Calculations on the band of the antisymmetric deformation of CH3 bonded to N (the higher in wavenumber of 2 such; 3 modes per cell) at the reacting site after the step O-H* + Hf(NEtMe)4 → O-Hf(NEtMe)3* + HNEtMe on Si(100)-(2×1) with coadsorbed OH and H (one pair per dimer, all OH along one edge of the dimer row) (cell covering 1.2 square nanometres) with DFT (PBEsol) (remark: not checked against measurements; the product may have lower forms; rough, from few k-points) yield an infrared intensity (per cell, summed over both in-plane directions) of 30 km/mol.